With BEEF-vdW, we obtain for NbRb2I6 [Fm-3m, No. 225] a K0 of 9 GPa.
Calculations on Sc2Si4O11 [P-1, No. 2] (-1.6% uniaxial strain along [100]) with rev-vdW-DF2 yield a cell volume per atom of 15 Å³ per atom.
Calculations on CoNiAs [P4/nmm] with PBEsol+DMFT yield a largest long-lived d-shell local moment in the paramagnetic state of 0.069 μB, a max. instantaneous d moment of 1.390 μB and a quasi-particle mass in units of the bare band mass of 1.438.
Calculations on Mo2MnMgO8 [P2, No. 3] (+1% biaxial strain in the (010) plane) with DFT-r2SCAN yield a cell volume per atom of 11 Å³ per atom.
Calculations on In8CuCoNi2 [P422, No. 89] with optPBE-vdW yield a cell volume per atom of 20 Å³ per atom.
With HISS, we obtain for Hg3Cd5Se6Te2 [R3m, No. 160] (-1.5% uniaxial strain along [1-100]) a cell volume per atom of 30 Å³ per atom.
Calculations on fluorite-type Sn2Pt [Fm-3m, No. 225] with rev-vdW-DF2 yield a DOS within ~0.2 eV of EF of 0.377 states/eV per atom and an average Fermi velocity of 8.735 10⁵ m/s.
Calculations on PtCr8 [I4/mmm, No. 139] (on the lattice of V8Pt) with SevenNet-l3i5 (machine-learned potential) yield a K0 of 116 GPa.
With DFT-r2SCAN, we obtain for In9GaPb2 [P4/mmm] a cell volume per atom of 27 Å³ per atom.
Calculations on NiGaSn2O6 [R3] with DFT-r2SCAN yield a DOS within ~0.2 eV of EF of 0.283 states/eV per atom, a spin polarization near the Fermi level of -71.76 % and a highest spin magnetic moment among all atomic sites of 1.505 μB.
Calculations on KInP2S7 [C2] with DFT-HSE06 (remark: doubtful) yield an electron effective mass m* of 1.27 m0.
With vdW-DF-C09, we obtain for HgCd2S3 [I4/mmm, No. 139] (remark: doubtful: it includes the strain energy of another functional's geometry) a ΔEf of -0.6 eV per atom.